Computed values

r2SCAN predicts that TiLuGe [P4/nmm, #129] has an absolute value of the nuclear quadrupole coupling constant of titanium of 1.64 MHz, a position of the highest-frequency peak in the titanium NQR spectrum of 0.351 MHz, a V_zz(Ge) of 1.11 ×10²¹ V/m², a η_Q(Ge) of 0.00, an absolute value of the nuclear quadrupole coupling constant of germanium of 5.24 MHz and a position of the highest-frequency peak in the germanium NQR spectrum of 0.873 MHz.
r2SCAN predicts that Ba2SrB2O6 [C2/m, #12] has an absolute value of the nuclear quadrupole coupling constant of strontium of 47.3 MHz, a position of the highest-frequency peak in the strontium NQR spectrum of 7.76 MHz, a V_zz(B) of 2.66 ×10²¹ V/m², a η_Q(B) of 0.08, an absolute value of the nuclear quadrupole coupling constant of boron of 2.61 MHz and a position of the highest-frequency peak in the boron NQR spectrum of 1.31 MHz.
r2SCAN predicts that CoCrTi2 [P4/mmm, #123] has an absolute value of the nuclear quadrupole coupling constant of chromium of 9.02 MHz, a position of the highest-frequency peak in the chromium NQR spectrum of 4.51 MHz, a V_zz(Co) of 2.86 ×10²¹ V/m², a η_Q(Co) of 0.00, an absolute value of the nuclear quadrupole coupling constant of cobalt of 29.0 MHz and a position of the highest-frequency peak in the cobalt NQR spectrum of 6.22 MHz.
r2SCAN+U gives V2AmCr2La3O12 [P2, #3] an absolute value of the nuclear quadrupole coupling constant of vanadium of 8.59 MHz and a position of the highest-frequency peak in the vanadium NQR spectrum of 1.72 MHz.
r2SCAN predicts that ScMgAg4 [C2/m] has an absolute value of the nuclear quadrupole coupling constant of magnesium of 2.82 MHz and a position of the highest-frequency peak in the magnesium NQR spectrum of 0.846 MHz.
r2SCAN gives Al2Au2Ba [C2/c, #15] an absolute value of the nuclear quadrupole coupling constant of aluminum of 7.17 MHz and a position of the highest-frequency peak in the aluminum NQR spectrum of 2.07 MHz.
r2SCAN+U gives CrScF5 [P2_1/c, #14] an absolute value of the nuclear quadrupole coupling constant of chromium of 4.54 MHz and a position of the highest-frequency peak in the chromium NQR spectrum of 2.38 MHz.
r2SCAN gives AuCuSc2C [P4/mmm, #123] an absolute value of the nuclear quadrupole coupling constant of copper of 44.2 MHz, a position of the highest-frequency peak in the copper NQR spectrum of 22.1 MHz, a V_zz(C) of 1.26 ×10²¹ V/m² and a η_Q(C) of 0.00.